Simulation summary

La₇GeN₅ (Cmcm) by r2SCAN → mean Bader basin volume (La) 22.2 Å³, mean Bader basin volume (Ge) 34.1 Å³, mean Bader basin volume (N) 17.0 Å³
MnCaB₂O₅ (P2₁/c) by r2SCAN+U → mean Bader basin volume (Ca) 12.1 Å³, mean Bader basin volume (Mn) 9.8 Å³, mean Bader basin volume (B) 1.5 Å³, mean Bader basin volume (O) 14.6 Å³
Li₅NBr₂ (Immm) by r2SCAN → mean Bader basin volume (Li) 3.8 Å³, mean Bader basin volume (N) 34.1 Å³, mean Bader basin volume (Br) 42.1 Å³
Y8PdS3 (P63mc) by r2SCAN+rVV10 → mean Bader basin volume (Y) 24.4 Å³, mean Bader basin volume (Pd) 41.1 Å³, mean Bader basin volume (S) 27.8 Å³
Ga₃Ni₄Sr₂Si (P4̄m2) by r2SCAN → mean Bader basin volume (Sr) 17.3 Å³, mean Bader basin volume (Ni) 16.8 Å³, mean Bader basin volume (Ga) 17.6 Å³, mean Bader basin volume (Si) 18.2 Å³
Ti3TcRh2 (P4/mmm) by r2SCAN → mean Bader basin volume (Ti) 9.5 Å³, mean Bader basin volume (Tc) 19.8 Å³, mean Bader basin volume (Rh) 20.1 Å³
Fe₂Sc₃Si₃ (Cmcm) by r2SCAN → mean Bader basin volume (Sc) 11.3 Å³, mean Bader basin volume (Fe) 15.7 Å³, mean Bader basin volume (Si) 20.9 Å³
TlCaBiI6 (P312) by r2SCAN+rVV10 → mean Bader basin volume (Tl) 33.4 Å³, mean Bader basin volume (Ca) 14.6 Å³, mean Bader basin volume (Bi) 24.5 Å³, mean Bader basin volume (I) 53.0 Å³
CeNi2Ge2 (I4/mmm) by r2SCAN → mean Bader basin volume (Ce) 19.9 Å³, mean Bader basin volume (Ni) 13.9 Å³, mean Bader basin volume (Ge) 17.9 Å³
GaNi₂Te₃ (P3̄m1) by r2SCAN+rVV10 → mean Bader basin volume (Ni) 13.3 Å³, mean Bader basin volume (Ga) 19.5 Å³, mean Bader basin volume (Te) 27.8 Å³
HfSr₃Ge₂O₉ (P3̄m1) by r2SCAN → mean Bader basin volume (Sr) 15.4 Å³, mean Bader basin volume (Hf) 9.4 Å³, mean Bader basin volume (Ge) 6.0 Å³, mean Bader basin volume (O) 12.3 Å³
Ir₁₂Sr₂Si₇ (P6̄) by r2SCAN → mean Bader basin volume (Sr) 15.2 Å³, mean Bader basin volume (Ir) 19.0 Å³, mean Bader basin volume (Si) 8.8 Å³
Nb₉O₂₅As (C2) by r2SCAN → mean Bader basin volume (Nb) 9.3 Å³, mean Bader basin volume (As) 7.3 Å³, mean Bader basin volume (O) 14.9 Å³
BiK₃P₂S₈ (P2₁2₁2₁) by r2SCAN+rVV10 → mean Bader basin volume (K) 21.5 Å³, mean Bader basin volume (Bi) 22.3 Å³, mean Bader basin volume (P) 9.7 Å³, mean Bader basin volume (S) 31.8 Å³
Y4MgRuZn2 (R-3m) by r2SCAN → mean Bader basin volume (Y) 17.8 Å³, mean Bader basin volume (Mg) 16.6 Å³, mean Bader basin volume (Ru) 32.7 Å³, mean Bader basin volume (Zn) 31.1 Å³
PuHF₅ (C2/c) by r2SCAN+rVV10 → mean Bader basin volume (Pu) 16.6 Å³, mean Bader basin volume (H) 0.8 Å³, mean Bader basin volume (F) 15.8 Å³
NaCs₂BP₂ (C2/m) by r2SCAN+rVV10 → mean Bader basin volume (Cs) 39.9 Å³, mean Bader basin volume (Na) 10.8 Å³, mean Bader basin volume (B) 18.6 Å³, mean Bader basin volume (P) 38.7 Å³
La8Ir3PTe4 (R-3m) by r2SCAN+rVV10 → mean Bader basin volume (La) 22.9 Å³, mean Bader basin volume (Ir) 34.0 Å³, mean Bader basin volume (P) 32.3 Å³, mean Bader basin volume (Te) 41.8 Å³
LaFeGa2 (Cmcm) by r2SCAN → mean Bader basin volume (La) 23.3 Å³, mean Bader basin volume (Fe) 16.2 Å³, mean Bader basin volume (Ga) 20.9 Å³
ZnPdSrGe₂ (I4̄m2) by r2SCAN → mean Bader basin volume (Sr) 18.3 Å³, mean Bader basin volume (Pd) 21.4 Å³, mean Bader basin volume (Zn) 15.6 Å³, mean Bader basin volume (Ge) 21.8 Å³
Pb3Zn3(TeO6)(PO4)2 (P321) by r2SCAN → mean Bader basin volume (Pb) 22.7 Å³, mean Bader basin volume (Zn) 10.2 Å³, mean Bader basin volume (P) 2.9 Å³, mean Bader basin volume (Te) 8.4 Å³, mean Bader basin volume (O) 14.6 Å³
IrNi₃La₂Si₄ (P4mm) by r2SCAN → mean Bader basin volume (La) 19.6 Å³, mean Bader basin volume (Ni) 14.7 Å³, mean Bader basin volume (Ir) 23.8 Å³, mean Bader basin volume (Si) 14.7 Å³
Ga₅In₂Mg₄ (P2/m) by r2SCAN → mean Bader basin volume (Mg) 6.7 Å³, mean Bader basin volume (In) 29.6 Å³, mean Bader basin volume (Ga) 26.7 Å³
CsHSO₄ (P2₁/m) by r2SCAN → mean Bader basin volume (Cs) 36.0 Å³, mean Bader basin volume (H) 1.1 Å³, mean Bader basin volume (S) 3.7 Å³, mean Bader basin volume (O) 17.7 Å³
Ni₂Y₅Si (I4/mcm) by r2SCAN → mean Bader basin volume (Y) 18.6 Å³, mean Bader basin volume (Ni) 26.7 Å³, mean Bader basin volume (Si) 37.0 Å³
CsEuFeO3 (Cmcm) by r2SCAN+U → mean Bader basin volume (Cs) 36.0 Å³, mean Bader basin volume (Eu) 17.6 Å³, mean Bader basin volume (Fe) 10.6 Å³, mean Bader basin volume (O) 17.6 Å³
AgK₅O₂S (P4/mmm) by r2SCAN+rVV10 → mean Bader basin volume (K) 21.8 Å³, mean Bader basin volume (Ag) 38.8 Å³, mean Bader basin volume (O) 16.8 Å³, mean Bader basin volume (S) 46.0 Å³
Cu2Zn8Al (C2/m) by r2SCAN → mean Bader basin volume (Cu) 13.2 Å³, mean Bader basin volume (Zn) 14.1 Å³, mean Bader basin volume (Al) 11.8 Å³
La2Rh3Ge (R-3m) by r2SCAN → mean Bader basin volume (La) 19.8 Å³, mean Bader basin volume (Rh) 19.3 Å³, mean Bader basin volume (Ge) 16.5 Å³
Ra3RhO6 (C2/m) by r2SCAN → mean Bader basin volume (Ra) 27.0 Å³, mean Bader basin volume (Rh) 9.7 Å³, mean Bader basin volume (O) 14.5 Å³
Ru₂La₆Ge (C2/c) by r2SCAN → mean Bader basin volume (La) 29.0 Å³, mean Bader basin volume (Ru) 26.9 Å³, mean Bader basin volume (Ge) 38.0 Å³
ZnPtLa (Pnma) by r2SCAN → mean Bader basin volume (La) 21.3 Å³, mean Bader basin volume (Pt) 27.0 Å³, mean Bader basin volume (Zn) 16.1 Å³